First-principles data

Cu1 Lu1 S2 (Pnma); r²SCAN; shortest Cu–S distance 2.29 Å; shortest Lu–S distance 2.61 Å
potassium pentadecaphosphide (P-1); r2SCAN+rVV10; NN P–P separation 2.14 Å; shortest K–P distance 3.30 Å
Cd2 Ce1 I8 (C2/m); r2SCAN+rVV10; shortest Cd–I distance 2.68 Å; shortest Ce–I distance 3.04 Å
plutonium trichloride (P63/m); r²SCAN; shortest Pu–Cl distance 2.90 Å
Mg2 Ni1 Rh1 (Fm-3m); r²SCAN; shortest Mg–Ni distance 2.64 Å; shortest Mg–Rh distance 2.64 Å
C2 Sc3 Sn2 Zr1 (P3m1); r²SCAN; shortest Sc–C distance 2.29 Å; shortest Zr–C distance 2.29 Å; shortest Zr–Sn distance 3.12 Å; shortest Sc–Sn distance 3.13 Å
Ba1 Cu1 F8 Zn2 (P-1); r2SCAN+U; shortest Cu–F distance 1.90 Å; shortest Zn–F distance 1.91 Å; shortest Ba–F distance 2.61 Å
Ca1 Mn4 O13 Sr6 (P21); r2SCAN+U; shortest Mn–O distance 1.85 Å; shortest Ca–O distance 2.33 Å; shortest Sr–O distance 2.40 Å
As1 Ge2 Zr5 (I4/mcm); r²SCAN; NN Ge–Ge separation 2.70 Å; shortest Zr–Ge distance 2.74 Å; shortest Zr–As distance 2.92 Å
Co5 Fe6 Ir1 (Immm); r²SCAN; shortest Fe–Co distance 2.44 Å; shortest Fe–Ir distance 2.53 Å
Li4 Mn1 O6 Pb1 (C2); r2SCAN+U; shortest Mn–O distance 1.92 Å; shortest Li–O distance 1.97 Å; shortest Pb–O distance 2.16 Å
Br1 Cl1 Hg2 P1 (C2/m); r2SCAN+rVV10; NN P–P separation 2.19 Å; shortest Hg–P distance 2.42 Å; shortest Hg–Cl distance 2.45 Å; shortest Hg–Br distance 2.94 Å
Na1 Se4 Sr2 Y1 (P2/m); r2SCAN+rVV10; shortest Y–Se distance 2.86 Å; shortest Na–Se distance 2.96 Å; shortest Sr–Se distance 3.04 Å
Al2 Ba5 Sn5 (C2/m); r²SCAN; shortest Al–Sn distance 2.69 Å; NN Sn–Sn separation 3.32 Å; shortest Ba–Al distance 3.59 Å; shortest Ba–Sn distance 3.60 Å
Dy1 Ge3 Ni1 (Cmmm); r²SCAN; shortest Ni–Ge distance 2.28 Å; shortest Dy–Ge distance 3.05 Å
Cu1 F8 Hg2 Ni1 (P-1); r2SCAN+U; shortest Cu–F distance 1.90 Å; shortest Ni–F distance 1.96 Å; shortest Hg–F distance 2.25 Å
Au1 Ru2 Sc3 (P4/mmm); r²SCAN; shortest Sc–Ru distance 2.73 Å; shortest Sc–Au distance 2.91 Å
F5 Tl1 Zn2 (Cmcm); r²SCAN; shortest Zn–F distance 2.01 Å; shortest Tl–F distance 2.61 Å
Mo1 Nb4 Rh1 (P2/m); r²SCAN; shortest Nb–Mo distance 2.74 Å; NN Nb–Nb separation 2.78 Å; shortest Nb–Rh distance 2.78 Å
C12H13NO6 (P-1); r2SCAN+rVV10; shortest H–O distance 0.99 Å; shortest H–N distance 1.04 Å; shortest C–H distance 1.08 Å; shortest C–O distance 1.23 Å; NN C–C separation 1.39 Å
ScFeGa (Imma); r²SCAN; NN Fe–Fe separation 2.53 Å; shortest Fe–Ga distance 2.55 Å; shortest Sc–Fe distance 2.92 Å
As4 Se3 Y8 (C2/m); r2SCAN+rVV10; shortest Y–As distance 2.82 Å; shortest Y–Se distance 2.87 Å
SbSe2 (R-3m); r2SCAN+rVV10; shortest Sb–Se distance 2.77 Å
Cu1 La1 Mg2 S4 (Cmcm); r²SCAN; shortest Cu–S distance 2.27 Å; shortest Mg–S distance 2.53 Å; shortest La–S distance 2.88 Å